Simulation summary

With r2SCAN, we obtain for LaYAu₃ (space group Cmcm, orthorhombic) a plasma frequency of 3.48 eV, a rms Fermi velocity of 3.76 ×10⁵ m/s, a resistivity times mean free path of 16.8 ×10⁻¹⁶ Ω m², a lowest plasma frequency of 2.75 eV, a highest plasma frequency of 3.99 eV and a resistivity times mean free path along best axis of 12.7 ×10⁻¹⁶ Ω m².
With r2SCAN, we obtain for AgIn₅Sn (space group C2/c, monoclinic) a plasma frequency of 5.99 eV, a rms Fermi velocity of 9.01 ×10⁵ m/s, a resistivity times mean free path of 13.2 ×10⁻¹⁶ Ω m², a lowest plasma frequency of 5.47 eV, a highest plasma frequency of 6.27 eV and a resistivity times mean free path along best axis of 12.4 ×10⁻¹⁶ Ω m².
With r2SCAN, we obtain for VW₃B₄ (space group Pmm2, orthorhombic) a plasma frequency of 6.24 eV, a rms Fermi velocity of 6.10 ×10⁵ m/s, a resistivity times mean free path of 8.42 ×10⁻¹⁶ Ω m², a lowest plasma frequency of 5.70 eV, a highest plasma frequency of 6.84 eV and a resistivity times mean free path along best axis of 6.67 ×10⁻¹⁶ Ω m².
Calculations on TiV3 (space group Fm-3m) with r2SCAN yield a plasma frequency of 4.69 eV, a rms Fermi velocity of 3.20 ×10⁵ m/s, a resistivity times mean free path of 7.85 ×10⁻¹⁶ Ω m² and a spin polarisation of current of 17 %.
With r2SCAN, we obtain for BaMgAu2In (space group I-4m2) a plasma frequency of 4.77 eV, a rms Fermi velocity of 6.33 ×10⁵ m/s, a resistivity times mean free path of 15.1 ×10⁻¹⁶ Ω m², a lowest plasma frequency of 3.95 eV, a highest plasma frequency of 5.13 eV and a resistivity times mean free path along best axis of 13.1 ×10⁻¹⁶ Ω m².
Calculations on Ba₂Zn₄AlGe₃ (space group P4̄m2, tetragonal) with r2SCAN yield a plasma frequency of 3.88 eV, a rms Fermi velocity of 7.15 ×10⁵ m/s, a resistivity times mean free path of 26.8 ×10⁻¹⁶ Ω m², a lowest plasma frequency of 1.41 eV, a highest plasma frequency of 4.65 eV and a resistivity times mean free path along best axis of 19.5 ×10⁻¹⁶ Ω m².
With r2SCAN, we obtain for Pd₈BiAs₂ (space group P1̄, triclinic) a plasma frequency of 3.65 eV, a rms Fermi velocity of 5.12 ×10⁵ m/s, a resistivity times mean free path of 20.0 ×10⁻¹⁶ Ω m², a lowest plasma frequency of 3.07 eV, a highest plasma frequency of 4.30 eV and a resistivity times mean free path along best axis of 14.5 ×10⁻¹⁶ Ω m².
With r2SCAN, we obtain for Zn₂Ga₂Sn (space group I4/mmm, tetragonal) a plasma frequency of 8.81 eV, a rms Fermi velocity of 12.6 ×10⁵ m/s, a resistivity times mean free path of 8.51 ×10⁻¹⁶ Ω m², a lowest plasma frequency of 6.87 eV, a highest plasma frequency of 9.63 eV and a resistivity times mean free path along best axis of 7.32 ×10⁻¹⁶ Ω m².
With r²SCAN+rVV10, we obtain for BaAuSe3 (space group P21/m) a plasma frequency of 3.06 eV, a rms Fermi velocity of 10.3 ×10⁵ m/s, a resistivity times mean free path of 54.3 ×10⁻¹⁶ Ω m², a lowest plasma frequency of 0.20 eV, a highest plasma frequency of 5.29 eV and a resistivity times mean free path along best axis of 18.2 ×10⁻¹⁶ Ω m².
With r2SCAN, we obtain for Cu₆Zn₈Al (space group R3̄, rhombohedral) a plasma frequency of 7.02 eV, a rms Fermi velocity of 9.04 ×10⁵ m/s, a resistivity times mean free path of 9.86 ×10⁻¹⁶ Ω m², a lowest plasma frequency of 6.76 eV, a highest plasma frequency of 7.15 eV and a resistivity times mean free path along best axis of 9.74 ×10⁻¹⁶ Ω m².
With r2SCAN, we obtain for TaNb₂Pd (space group P4mm, tetragonal) a plasma frequency of 5.04 eV, a rms Fermi velocity of 4.08 ×10⁵ m/s, a resistivity times mean free path of 8.58 ×10⁻¹⁶ Ω m², a lowest plasma frequency of 4.81 eV, a highest plasma frequency of 5.15 eV and a resistivity times mean free path along best axis of 8.04 ×10⁻¹⁶ Ω m².
Calculations on Ca₂SnSbN (space group P4/mmm, tetragonal) with r2SCAN yield a plasma frequency of 3.83 eV, a rms Fermi velocity of 7.65 ×10⁵ m/s, a resistivity times mean free path of 26.5 ×10⁻¹⁶ Ω m², a lowest plasma frequency of 3.68 eV, a highest plasma frequency of 4.10 eV and a resistivity times mean free path along best axis of 25.8 ×10⁻¹⁶ Ω m².
With r²SCAN+rVV10, we obtain for SrBi (space group C2/m, monoclinic) a plasma frequency of 2.04 eV, a rms Fermi velocity of 5.31 ×10⁵ m/s, a resistivity times mean free path of 67.2 ×10⁻¹⁶ Ω m², a lowest plasma frequency of 1.14 eV, a highest plasma frequency of 2.53 eV and a resistivity times mean free path along best axis of 45.6 ×10⁻¹⁶ Ω m².
Calculations on ZrTi₅Ru₆ (space group Immm, orthorhombic) with r2SCAN yield a plasma frequency of 3.78 eV, a rms Fermi velocity of 6.13 ×10⁵ m/s, a resistivity times mean free path of 23.0 ×10⁻¹⁶ Ω m², a lowest plasma frequency of 3.55 eV, a highest plasma frequency of 3.93 eV and a resistivity times mean free path along best axis of 21.7 ×10⁻¹⁶ Ω m².
With r2SCAN, we obtain for TiCr₂Ni₉ (space group P4/mmm, tetragonal) a plasma frequency of 3.05 eV, a rms Fermi velocity of 2.26 ×10⁵ m/s, a resistivity times mean free path of 15.6 ×10⁻¹⁶ Ω m², a lowest plasma frequency of 2.40 eV, a highest plasma frequency of 3.32 eV and a resistivity times mean free path along best axis of 12.9 ×10⁻¹⁶ Ω m².
Calculations on Sr₂Mg₂Zn (space group C2/c, monoclinic) with r2SCAN yield a plasma frequency of 3.16 eV, a rms Fermi velocity of 4.06 ×10⁵ m/s, a resistivity times mean free path of 21.6 ×10⁻¹⁶ Ω m², a lowest plasma frequency of 2.16 eV, a highest plasma frequency of 4.10 eV and a resistivity times mean free path along best axis of 13.8 ×10⁻¹⁶ Ω m².
Calculations on Hf3Rh2CuAl3 (space group P-62m) with r2SCAN yield a plasma frequency of 3.48 eV, a rms Fermi velocity of 5.58 ×10⁵ m/s, a resistivity times mean free path of 24.7 ×10⁻¹⁶ Ω m², a lowest plasma frequency of 1.70 eV, a highest plasma frequency of 5.53 eV and a resistivity times mean free path along best axis of 10.4 ×10⁻¹⁶ Ω m².
With r2SCAN, we obtain for SrNiPdSi₂ (space group I4̄m2, tetragonal) a plasma frequency of 5.33 eV, a rms Fermi velocity of 5.81 ×10⁵ m/s, a resistivity times mean free path of 10.5 ×10⁻¹⁶ Ω m², a lowest plasma frequency of 5.29 eV, a highest plasma frequency of 5.34 eV and a resistivity times mean free path along best axis of 9.74 ×10⁻¹⁶ Ω m².
Calculations on Sr₂ZnSi₂ (space group C2/m, monoclinic) with r2SCAN yield a plasma frequency of 1.97 eV, a rms Fermi velocity of 3.52 ×10⁵ m/s, a resistivity times mean free path of 52.3 ×10⁻¹⁶ Ω m², a lowest plasma frequency of 1.17 eV, a highest plasma frequency of 2.86 eV and a resistivity times mean free path along best axis of 29.0 ×10⁻¹⁶ Ω m².
Calculations on Ti₂Zn₂Ga (space group Cmmm, orthorhombic) with r2SCAN yield a plasma frequency of 4.50 eV, a rms Fermi velocity of 4.28 ×10⁵ m/s, a resistivity times mean free path of 10.9 ×10⁻¹⁶ Ω m², a lowest plasma frequency of 3.82 eV, a highest plasma frequency of 5.12 eV and a resistivity times mean free path along best axis of 8.29 ×10⁻¹⁶ Ω m².
With r2SCAN, we obtain for Sr₂PtZn₇ (space group P4̄m2, tetragonal) a plasma frequency of 5.29 eV, a rms Fermi velocity of 6.79 ×10⁵ m/s, a resistivity times mean free path of 12.6 ×10⁻¹⁶ Ω m², a lowest plasma frequency of 4.00 eV, a highest plasma frequency of 5.83 eV and a resistivity times mean free path along best axis of 10.4 ×10⁻¹⁶ Ω m².
With r2SCAN, we obtain for Au2InSb (space group P-6m2) a plasma frequency of 6.35 eV, a rms Fermi velocity of 10.5 ×10⁵ m/s, a resistivity times mean free path of 13.3 ×10⁻¹⁶ Ω m², a lowest plasma frequency of 5.73 eV, a highest plasma frequency of 6.64 eV and a resistivity times mean free path along best axis of 12.3 ×10⁻¹⁶ Ω m².
Calculations on TiTa₅Fe₆ (space group Immm, orthorhombic) with r2SCAN yield a plasma frequency of 4.50 eV, a rms Fermi velocity of 4.25 ×10⁵ m/s, a resistivity times mean free path of 10.9 ×10⁻¹⁶ Ω m², a lowest plasma frequency of 4.38 eV, a highest plasma frequency of 4.66 eV and a resistivity times mean free path along best axis of 10.1 ×10⁻¹⁶ Ω m².
With r2SCAN, we obtain for Ba₃Pt₂Ga₂ (space group Immm, orthorhombic) a plasma frequency of 2.83 eV, a rms Fermi velocity of 4.03 ×10⁵ m/s, a resistivity times mean free path of 29.3 ×10⁻¹⁶ Ω m², a lowest plasma frequency of 1.82 eV, a highest plasma frequency of 4.02 eV and a resistivity times mean free path along best axis of 16.6 ×10⁻¹⁶ Ω m².
With r2SCAN, we obtain for CaAg2In (space group P63/mmc) a plasma frequency of 5.60 eV, a rms Fermi velocity of 8.35 ×10⁵ m/s, a resistivity times mean free path of 13.7 ×10⁻¹⁶ Ω m², a lowest plasma frequency of 4.86 eV, a highest plasma frequency of 5.94 eV and a resistivity times mean free path along best axis of 12.6 ×10⁻¹⁶ Ω m².
With r2SCAN, we obtain for Ti4NiAg (space group P4/mmm) a plasma frequency of 3.07 eV, a rms Fermi velocity of 2.85 ×10⁵ m/s, a resistivity times mean free path of 16.3 ×10⁻¹⁶ Ω m², a lowest plasma frequency of 3.06 eV, a highest plasma frequency of 3.10 eV and a resistivity times mean free path along best axis of 15.8 ×10⁻¹⁶ Ω m².
Calculations on Sc₄Ru₂Zn (space group R3̄m, rhombohedral) with r2SCAN yield a plasma frequency of 3.66 eV, a rms Fermi velocity of 3.72 ×10⁵ m/s, a resistivity times mean free path of 14.5 ×10⁻¹⁶ Ω m², a lowest plasma frequency of 3.30 eV, a highest plasma frequency of 3.82 eV and a resistivity times mean free path along best axis of 13.4 ×10⁻¹⁶ Ω m².
Calculations on Hf₃Rh₄Si₄ (space group Immm, orthorhombic) with r2SCAN yield a plasma frequency of 3.49 eV, a rms Fermi velocity of 3.94 ×10⁵ m/s, a resistivity times mean free path of 17.5 ×10⁻¹⁶ Ω m², a lowest plasma frequency of 2.47 eV, a highest plasma frequency of 4.50 eV and a resistivity times mean free path along best axis of 11.0 ×10⁻¹⁶ Ω m².
With r²SCAN+rVV10, we obtain for YTeS (space group Immm, orthorhombic) a plasma frequency of 4.36 eV, a rms Fermi velocity of 12.1 ×10⁵ m/s, a resistivity times mean free path of 36.8 ×10⁻¹⁶ Ω m², a lowest plasma frequency of 0.22 eV, a highest plasma frequency of 7.25 eV and a resistivity times mean free path along best axis of 15.2 ×10⁻¹⁶ Ω m².
Calculations on Mo₂C (space group R3̄m, rhombohedral) with r2SCAN yield a plasma frequency of 6.08 eV, a rms Fermi velocity of 5.97 ×10⁵ m/s, a resistivity times mean free path of 8.26 ×10⁻¹⁶ Ω m², a lowest plasma frequency of 5.24 eV, a highest plasma frequency of 6.46 eV and a resistivity times mean free path along best axis of 7.34 ×10⁻¹⁶ Ω m².
With r2SCAN, we obtain for Cr₂CoNi₆ (space group Fmmm, orthorhombic) a plasma frequency of 3.34 eV, a rms Fermi velocity of 2.12 ×10⁵ m/s, a resistivity times mean free path of 10.9 ×10⁻¹⁶ Ω m², a lowest plasma frequency of 3.12 eV, a highest plasma frequency of 3.56 eV and a resistivity times mean free path along best axis of 10.2 ×10⁻¹⁶ Ω m².
With r2SCAN, we obtain for TaVMn4 (space group F-43m) a plasma frequency of 1.71 eV, a rms Fermi velocity of 1.60 ×10⁵ m/s and a resistivity times mean free path of 28.6 ×10⁻¹⁶ Ω m².